Within r2SCAN+rVV10, orthorhombic C2H3N (MeCN) (space group Cmc2_1, No. 36) is found to have an effective mass of electrons of 1.30 m₀. NaAgSnCl4 (space group Imma) was studied in r2SCAN+rVV10, where its effective mass of electrons equals 0.67 m₀.